DFT results

* dissociation of adsorbed CHNH₂ into adsorbed CHNH and H on Ru(0001): RPBE//rev-vdW-DF2 Ea from the adsorbed reactant 1.11 eV
* amorphous Si₃N₄ with areal densities of 4.3 × 10¹⁴ NH₂/cm² and 4.3 × 10¹⁴ NH/cm², F atom (bonded to Si of the surface; F-surface Si 1.61 Å) of reacted XeF2 (split into Xe (with no bond to the surface) and 2 × F (on Si)), coverage 0.86 per nm²: PBEsol ΔSCF on r2SCAN+rVV10 geometries (remark: its lab check passed, but had no case like this; one small patch, and a learned potential made the glass; the surface is metastable, as it has a lower form; other products may be lower) BE(F 1s) relative to E_vac of the surface prior to adsorption (single-line experimental calibration) 690.30 eV
* gaseous Nb(SiH3)F4: ωB97X-D3(BJ) μ 0.59 D
* clean (100)-oriented TiN surface, MoOF4 adsorbed on a full inhibitor layer of acetylacetone (enol) (bound by Hacac → C5H7O2* + ½ H2; 3.4 per nm²), 1.78 nm² cell, gas at 10 Pa: transition-state theory on rev-vdW-DF2//r2SCAN+rVV10 (remark: not checked against measurements; each molecule is taken to wait as the bound ion; its electronic state is in doubt; the adsorbed precursor is ionized, so this holds only at about one per cell; with estimated vibrations) base-10 logarithm of the equilibrium fractional coverage of the intact adsorbate at 400 °C, without reactions -2.1
* amorphous InGaZnO4 of low density (5.24 g/cm³), O atom (bonded to 2 In and 2 Zn; 3.38 Å from the defect) at interstitial H (charge -1; as H on metal; nearest metals Zn at 1.7 Å, Zn at 1.8 Å, Ga at 3.3 Å, In at 3.5 Å and In at 3.6 Å): r²SCAN (remark: such values missed their lab check; a learned potential made the glass; usually not the lowest form at this charge; includes a lasting rearrangement of the glass) electric quadrupole coupling constant C_Q of the O-17 nucleus 4.27 MHz, quadrupole asymmetry parameter η 0.30
* SiH₃OC(CH₃)(CHC(CH₃)(O)) surface species on (011)-oriented, Si-terminated IrSi (axes chosen so that b < a < c): rev-vdW-DF2 (remark: a lower, chelated state may have been missed) largest Si-H bond length inside the adsorbate 1.53 Å
* the gas-phase dissociative ionization e⁻ + SiCl2(OSiMe3) → SiCl(OSiMe3)⁺ + Cl + 2 e⁻: ωB97M-V//ωB97X-D3(BJ) (remark: not checked against measurements) thermodynamic threshold energy at 0 K 11.40 eV
* CuAl₂ (space group I4/mcm), vacancy-mediated migration of Si, on Al's site, paired with a vacancy of Al: r²SCAN Bader charge of Si in the lowest-energy configuration -0.72 e, magnetic moment of Si in the lowest-energy state 0.0 Bohr magnetons, relaxation volume Ω_rel of the lowest-energy state -5.5 Å^3, minimum Si-Cu distance in the ground state 2.47 Å, minimum Si-Al distance in the ground state 2.59 Å
* AlN, Hᵢ, charge +1, no free-carrier scattering, 1e20 defects/cm³, averaged over directions: HSE06 (partly with r2SCAN force constants) + T-matrix and Boltzmann transport (remark: the same calculation in r2SCAN missed its lab check on dopants that give free carriers; the defect's scattering is probably a little low; rough, as an atom is too loosely held to be harmonic) lattice thermal conductivity κL at 200 K 196 W/(m K), lattice thermal conductivity κL at 400 K 105 W/(m K), lattice thermal conductivity κL at 600 K 75.2 W/(m K)
* Pca2_1 Hf₀.₅Zr₀.₅O₂ (001) slab in vacuum (4 cation layers), polar axis c, Hf and Zr in alternate planes, with 2 × (O replaced by 2 F) on each face per 26 Å² cell, faces named by its polarization as cut: r2SCAN+rVV10 (remark: not checked against measurements; the film left that phase as it relaxed, and what it became depends on the search) excess stress per surface in the direction of the 5.04 Å cell edge (positive values tensile) -2.98 N/m, excess stress per surface transverse to the 5.04 Å cell edge (positive values tensile) -3.83 N/m, magnitude of the shear component of the excess stress per face along the 5.04 Å axis 0.01 N/m
* gas-phase dissociative electron attachment e⁻ + MoCp(CO)(NO) → Mo(CO)(NO) + Cp⁻: r2SCAN-D4//ωB97X-D3(BJ) (remark: not checked against measurements; the double hybrid and the other functionals disagree; a ground state's spin is unsure) thermodynamic threshold energy at 0 K 2.62 eV
* amorphous HfO₂ with 6.7 OH/nm², reaction Ru(tmm)(CO)3 → Ru(tmm)(CO)2* + CO (Ru(tmm)(CO)3 = tricarbonyl(trimethylenemethane)ruthenium) at a full inhibitor layer of bis(dimethylamino)dimethylsilane (bound by SiMe2(NMe2)2 + H* → SiC4H12N* + C2H7N; 1.7 per nm²), less one molecule per cell,, 1.19 nm² cell, gas at 10 Pa: transition-state theory on HSE06-D3(BJ)//r2SCAN+rVV10 (remark: not checked against measurements; a spectator ligand has slipped on or left its metal; one patch of a glass that a learned potential made; with estimated vibrations) Arrhenius activation energy at 250 °C, relative to the adsorbed state 1.81 eV, log10 k_fwd (k_fwd in s⁻¹, adsorbed reactant) at 250 °C -4.3, log10 of the back-reaction rate constant in s⁻¹ at 250 °C 5.0, log10 of the reaction probability at 250 °C -11.4